Simulation summary

monoclinic CaGe2O5(1 0 -1) slab, a half layer of GeO2 termination above O; DFT (r2SCAN); outer atoms move out from slab middle (Ge) -0.42 Å
ThPSe(1 0 1) slab (space group P4/nmm), Se termination above P; DFT (r2SCAN); outer atoms move out from slab middle (Se) -0.03 Å
Ba6PdCu (space group P-31c), (10-10) surface, ending in half a plane of Ba4Pd2 over Ba4Cu; DFT (r2SCAN); outer atoms move out from slab middle (Pd) -2.63 Å
ScNiAl2(0 1 0) slab (space group Cmcm), Sc termination above 2 Al; DFT (r2SCAN); outer atoms move out from slab middle (Sc) -0.20 Å
sillimanite (Al2SiO5), (1 0 0) surface plane, 2 O termination above AlSi; DFT (r2SCAN); outer atoms move out from slab middle (O) -0.01 Å
spinel Yb2MgS4(1 1 0) slab, a half layer of YbS2 termination above YbMgS2; DFT (r2SCAN); outer atoms move out from slab middle (S) 0.03 Å; outer atoms move out from slab middle (Yb) -0.18 Å
MgTi3N4(2 0 1) slab (space group Cmmm), MgTi3N4 termination above MgTi3N4; DFT (r2SCAN); outer atoms move out from slab middle (N) 0.02 Å; outer atoms move out from slab middle (Mg) 0.07 Å; outer atoms move out from slab middle (Ti) -0.13 Å
Sr6Pd2Au(10-10) slab (space group P-31m), a half layer of Sr2Au termination above Sr2Pd; DFT (r2SCAN); outer atoms move out from slab middle (Sr) -0.18 Å; outer atoms move out from slab middle (Au) -0.14 Å
CsGaTe2(1 1 0) slab (space group C2/c), GaTe2 termination above CsTe; r²SCAN+rVV10; outer atoms move out from slab middle (Te) 0.00 Å; outer atoms move out from slab middle (Ga) -0.60 Å
Pr4NS3Cl3(11-20) slab (space group P63mc), Cl (out of PrSCl) termination above PrS (out of PrSCl) and Pr2NSCl; DFT (r2SCAN); outer atoms move out from slab middle (Cl) -0.13 Å
CuIrF6 (space group P-1), (111) surface, ending in half a plane of F over 2 F and CuIr; DFT (r2SCAN); outer atoms move out from slab middle (F) 0.12 Å
Rh2MnGa(1 1 0) slab (space group Fm-3m), Rh2MnGa termination above Rh2MnGa; DFT (r2SCAN); outer atoms move out from slab middle (Rh) -0.11 Å; outer atoms move out from slab middle (Ga) 0.02 Å; outer atoms move out from slab middle (Mn) 0.10 Å
KHoW2O8 (space group C2/c), (22-1) surface, ending in O over KWO; DFT (r2SCAN); outer atoms move out from slab middle (O) -0.16 Å
CaAlO(BO3) (space group Ccc2), (1 1 0) surface plane, Ca termination above O and B; DFT (r2SCAN); outer atoms move out from slab middle (Ca) -0.33 Å
Sc2Te3 (scandium sesquitelluride) (space group P21/m), (1 0 -2) surface plane, Te termination above ScTe; r²SCAN+rVV10; outer atoms move out from slab middle (Te) 0.02 Å
BaAl2Se4(1 0 0) slab (space group P4/nbm), 2 Se termination above BaAl2; r²SCAN+rVV10; outer atoms move out from slab middle (Se) 0.02 Å